Calculated properties

We ran RPBE on rescaled PBEsol geometries on the step along [011] on the (100) surface of Pt [Fm-3m] (unreconstructed, one layer high, from the vicinal (11 -1 1) surface with terraces 15.2 Å wide) (remark: the same calculation in r2SCAN+rVV10 missed its lab check; not converged with the slab's thickness or the k-mesh; the unreconstructed terrace may be unstable against steps) and found that its energy to form one repeat length of step edge is -14 meV and its step energy per unit length is -4.8 meV/Å.